DFT results

We ran r²SCAN+rVV10 shifted to the HSE06 gap on LaPI (C2/m) and found that its static refractive index n(0) is 2.54, its electronic contribution to the dielectric constant is 6.45, its n at 589 nm is 2.87, its optical anisotropy Δn in the long-wavelength limit is 0.136, its optical birefringence at 589 nm is 0.253 and its direct absorption onset at α = 1 μm⁻¹ is 1.94 eV.

We ran r2SCAN on BaCoGe2 (Cmcm) and found that its electron occupation of the 5p subshell per barium atom is 6.0, its occupied Ba 5p band center relative to the Fermi level is -13.11 eV, its electron occupation of the 3d subshell per cobalt atom is 7.8, its occupied Co 3d band center relative to the Fermi level is -1.99 eV, its electron occupation of the 4s subshell per germanium atom is 1.6 and its occupied Ge 4s band center relative to the Fermi level is -8.22 eV.

We ran r2SCAN on H3NiZr (Cmcm) and found that its elastic constant C44 is 65.7 GPa, its elastic constant C55 is 86.6 GPa and its elastic constant C66 is 79.8 GPa.

When (NH4)2NaGaF6 (Fm-3m) is calculated with r²SCAN shifted to the HSE06 gap, the direct absorption onset at α = 10 μm⁻¹ is 9.06 eV, the absorption coefficient at 589 nm from direct transitions is 0.00 per μm and the photovoltaic efficiency limit of a 0.5 μm film from direct optical transitions is 0.0 %.

When CaGaRhSr (R3m) is calculated with r²SCAN+rVV10, the ε_1 at 633 nm is -4.2 and the ε_2 at 633 nm is 10.

When Pb4Th5 (P63/mcm) is calculated with r2SCAN, the lightness (L*) is 79, the CIELAB a* is -3, the color parameter b* is 4 and the CIE 1976 a,b chroma is 5.

We ran r2SCAN on LaAlO3 (P21/c) and found that its Al–O nearest-neighbor distance is 1.74 Å and its La–O nearest-neighbor distance is 2.34 Å.

When Cr2O9P2Zn (Pnma) is calculated with r²SCAN+U, the elastic constant C11 is 251 GPa, the elastic constant C12 is 81.1 GPa, the elastic constant C13 is 71.8 GPa, the elastic constant C22 is 321 GPa, the elastic constant C23 is 48.5 GPa and the elastic constant C33 is 79.4 GPa.

When Ti8FeNi3 (P4/mmm) is calculated with r2SCAN, the mean Bader charge on titanium atoms is 0.77 e, the mean Bader charge on iron atoms is -1.50 e and the mean Bader charge on nickel atoms is -1.42 e.

When C16H17F3N2O2 (P-1) is calculated with r²SCAN+rVV10 shifted to the HSE06 gap, the RI at 589 nm (⊥ ac plane) is 1.64, the index of refraction at 22° to the a-axis for a wavelength of 589 nm is 1.69 and the refractive index at 589 nm at 24° to the c axis is 2.06.

We ran r²SCAN+rVV10 shifted to the HSE06 gap on Rb2PaCl4F2 (C2/m) and found that its static refractive index n(0) is 1.62, its electronic contribution to the dielectric constant is 2.62, its n at 589 nm is 1.63, its optical anisotropy Δn in the long-wavelength limit is 0.065, its optical birefringence at 589 nm is 0.070 and its Abbe no. is 55.

When AgCa2Cl9Cs3 (P-3m1) is calculated with r²SCAN+rVV10, the E_f is -2.21 eV/atom.

When Au3Ga2Sr2 (Cmcm) is calculated with r2SCAN, the mean Bader charge on strontium atoms is 1.42 e, the mean Bader charge on gold atoms is -1.08 e and the mean Bader charge on gallium atoms is 0.20 e.

We ran r2SCAN on Bi3O7Ta (C2221) and found that its average Bader volume of Bi is 18.2 Å³, its average Bader volume of Ta is 9.2 Å³ and its average Bader volume of O is 14.3 Å³.

We ran r²SCAN+U on CsK2MnO8P2 (C2/m) and found that its hole mass 12° off the bc-plane normal is 7.6 m0, its m_h* along b is 14 m0 and its valence-band hole effective mass at an angle of 12° to c is 19 m0.

When BaF6Te (C2/m) is calculated with r2SCAN, the Te–F nearest-neighbor distance is 2.08 Å and the Ba–F nearest-neighbor distance is 2.60 Å.

We ran r2SCAN on S2SbTi (C2/c) and found that its unscreened plasma frequency is 4.64 eV, its Fermi velocity v_F (rms) is 5.79 ×10⁵ m/s, its resistivity–mean free path product (ρλ) is 14.6 ×10⁻¹⁶ Ω m², its minimum plasma energy ħω_p is 3.80 eV, its highest plasma frequency ω_p in any direction is 5.05 eV and its ρ × λ (best axis) is 12.7 ×10⁻¹⁶ Ω m².

When P2Se6U (P42/m) is calculated with r²SCAN+rVV10, the computed minimum direct band gap is 0.65 eV and the computed band gap with SOC is 0.37 eV.

When NaO14P4Rh2 (P-1) is calculated with HSE06, the magnitude of the largest Rh magnetic moment within atomic spheres is 0.26 μ_B.

When BaGeRh (P21/c) is calculated with r2SCAN, the DOS at the Fermi level is 0.33 per eV per atom.

We ran r2SCAN on BaLaO4Rh (I4mm) and found that its atomic volume is 14.6 Å³ per atom.

We ran r2SCAN on AgAsLa (P63/mmc) and found that its electric field gradient (EFG) V_zz at lanthanum nuclei is -0.40 ×10²¹ V/m², its La-site field-gradient asymmetry parameter is 0.00, its size of the La NMR quadrupolar coupling C_Q is 2.01 MHz, its max. NQR freq. (La) is 0.432 MHz, its electric field gradient (EFG) V_zz at silver nuclei is 8.34 ×10²¹ V/m² and its Ag-site field-gradient asymmetry parameter is 0.00.

When In4Mg5Sn (P4/mmm) is calculated with r2SCAN, the lightness (L*) is 93, the CIELAB a* is -2, the color parameter b* is 1 and the CIE 1976 a,b chroma is 2.

When Hf3MoV8 (P3m1) is calculated with r2SCAN, the E_f is 0.01 eV/atom.